Calculated properties

Hf3ZrC4 in Pm-3m by MACE-MPA-0 (machine-learned potential) -> volume per atom 13 A^3/atom
Sr3SSe2 in P-6m2 by PET-OMat-S+D3(BJ) (machine-learned potential) (remark: without LO-TO splitting) -> highest phonon wavenumber at q = 0 (without LO–TO splitting) 266 cm-1
high-temperature hexagonal CsCuCl3, at 3 GPa by r2SCAN+rVV10 -> net magnetization 0.2 μ_B/atom
AlMoN2 in P-3m1 by PBE+SOC -> average DOS within approximately ±0.2 eV of the Fermi level 0.280 states/eV per atom, average Fermi velocity 6.496 10⁵ m/s
ZnTe by DFT-PBEsol (remark: doubtful) -> relative permittivity εr (electronic contribution, averaged over directions) 9.059 [experiment: electronic permittivity = 7.3 (optical dielectric constant)]
wurtzite MgTe, +2.4% biaxial strain in the (11-20) plane, other dimensions held by DFT (LDA) -> mean in-plane stress σ∥ (positive = tensile) 1.797 GPa
W3MoS7Te, freestanding sheet by GFN1-xTB (tight binding) -> hole effective mass mh* harmonically averaged over directions 1.461 mₑ
ZnO in P42/mnm by PBE+D3(BJ) -> Hill-averaged shear modulus GH 31.94 GPa, Hill-averaged Young's modulus 88.35 GPa, relative energy vs. the sphalerite-type polymorph 26.99 meV/atom, Poisson's ratio νH in the Hill approximation 0.383, isotropic aggregate VP 5.608 km/s [experiment: ZnO (P63mc): Young's modulus = 129 GPa (approximate, value used for microwire), Poisson's ratio = 0.34, longitudinal speed of sound = 6350 m/s; ZnO (hexagonal, P63mc): shear modulus = 45 GPa (polycrystal, 293 K)]
KScHf2O6 in Amm2 by SCAN (remark: doubtful: it includes the strain energy of another functional's geometry) -> ΔEf -3.5 eV/atom
As2S3 in C2/m by PBE+D3(BJ) -> lowest optical phonon frequency at Γ (imaginary shown as negative) 61.97 cm-1
CoPdSi2 in P21 by PET-OMat-S (machine-learned potential) -> ΔEf -0.4 eV/atom
WHfSe4 in P3m1 by r2SCAN+rVV10 -> average DOS within approximately ±0.2 eV of the Fermi level 0.275 states/eV per atom